strontium vanadium oxide (SrV2O5) (space group No. 59)
functional: HSE06 hybrid DFT
remark: without scattering by spins
κ_ph(300 K) along a from HSE06 Boltzmann transport calculations: 8.63 W m⁻¹ K⁻¹
lattice thermal conductivity κ_b at 300 K from HSE06 BTE calculations: 6.46 W m⁻¹ K⁻¹
component of the lattice thermal conductivity tensor along c at 300 K (DFT-HSE06, BTE): 4.08 W m⁻¹ K⁻¹
average isotopically pure lattice thermal conductivity at 300 K (BTE, HSE06): 6.41 W m⁻¹ K⁻¹
κ_ph at 300 K along the most thermally conductive direction, from the BTE at the HSE06 level: 8.63 W m⁻¹ K⁻¹

O12 Sc6 Se1 (space group No. 148)
functional: HSE06 hybrid DFT
κ_ph(300 K) along a from HSE06 Boltzmann transport calculations: 5.45 W m⁻¹ K⁻¹
lattice thermal conductivity κ_b at 300 K from HSE06 BTE calculations: 5.45 W m⁻¹ K⁻¹
component of the lattice thermal conductivity tensor along c at 300 K (DFT-HSE06, BTE): 6.85 W m⁻¹ K⁻¹
phonon MFP at 50% of cumulative κ_L at 300 K from the HSE06 Boltzmann transport equation: 29.4 nm
average isotopically pure lattice thermal conductivity at 300 K (BTE, HSE06): 5.93 W m⁻¹ K⁻¹
fraction of the scattering of heat-carrying phonons arising from four-phonon (4ph) processes in an HSE06 Boltzmann transport calculation at 300 K: 15.0 %